Calculated properties

When NiFe [R-3m, no. 166] (under biaxial strain of -1.6% in the (0001) plane) is calculated with MACE-MPA-0 (machine-learned potential), the strain energy Es is 6.187 meV/atom and the mean in-plane stress σ∥ (positive = tensile) is -5.579 GPa.
When ScInGa₂O₆ [Cm, no. 8] (under biaxial strain of +1% in the (001) plane) is calculated with SevenNet-0+D3(BJ) (machine-learned potential), the strain energy Es is 1.451 meV/atom and the mean in-plane stress σ∥ (positive = tensile) is 1.903 GPa.
We ran DFT (LDA) on InPS₄ [I-4, no. 82] (under biaxial strain of +2% in the (001) plane) and found that its strain energy Es is 0.881 meV/atom and its mean in-plane stress σ∥ (positive = tensile) is 0.399 GPa.
We ran MACE-MPA-0 (machine-learned potential) on stishovite (silicon dioxide) [P4₂/mnm, no. 136] (+1.2% uniaxial strain parallel to [110]) and found that its strain energy Es is 1.807 meV/atom and its σ_uniaxial (tensile > 0) is 5.832 GPa.
We ran DFT-PBEsol on MgCd₂ZnO₄ [Pm, no. 6] (+5.4% [100]/[010] shear strain) and found that its strain energy Es is 3.213 meV/atom and its stress in shear is 1.420 GPa.
We ran DFT-PBE on W2MoO9 [Cmmm] (+1% biaxial strain in the (001) plane) and found that its strain energy Es is 3.777 meV/atom and its mean in-plane stress σ∥ (positive = tensile) is 4.220 GPa.
We ran DFT (LDA) on CdHgSSe [R3m] (+2.4% uniaxial strain along [0001]) and found that its strain energy Es is 3.126 meV/atom and its σ_uniaxial (tensile > 0) is 1.627 GPa.
When SnSi₃C₄ [Amm2, no. 38] (+4.5% uniaxial strain parallel to [001]) is calculated with DFT-PBE, the strain energy Es is 19.29 meV/atom and the σ_uniaxial (tensile > 0) is 12.08 GPa.
We ran SevenNet-0 (machine-learned potential) on Mo₂Ru₃ [R-3m, no. 166] (under biaxial strain of +2% in the (10-10) plane, other dimensions fixed) and found that its strain energy Es is 20.65 meV/atom and its mean in-plane stress σ∥ (positive = tensile) is 10.58 GPa.
When Sn₂GeTe₃ [P-3m1, no. 164] (-1% uniaxial strain parallel to [0001]) is calculated with DFT-PBEsol (remark: doubtful), the strain energy Es is 0.348 meV/atom.
We ran PET-MAD-S 1.6 (machine-learned potential) on TiTaVSi6 [P2] (+3% uniaxial strain along [010]) and found that its strain energy Es is 12.65 meV/atom and its σ_uniaxial (tensile > 0) is 9.876 GPa.
We ran DFT-PBE on ZnCu₂ [I4/mmm, no. 139] (under biaxial strain of +2% in the (001) plane, other dimensions fixed) (remark: doubtful) and found that its strain energy Es is 7.031 meV/atom.